First-principles data

In2AgTe3I in Cm, #8, (010) facet, t_film = 11.1 Å by GGA-PBEsol -> VBM depth below vacuum 5.07 eV
Ge2SnF8 in C2/m, sheet, 1 layer by r²SCAN+rVV10+SOC -> VBM depth below vacuum 7.36 eV